Calculated properties

Crystal	Case	Method	Remark	Infrared intensity (per cell, summed over both in-plane directions) [km/mol]
Si(111) with a full monolayer of CH3 groups in on-top sites	band of the Si-C stretch of CH3 bonded to Si (mixed with the motion of the slab's own bonds; 9 modes per cell), lateral cell size 1.2 nm²	DFT-PBEsol	not checked against measurements; rough, from few k-points	0.5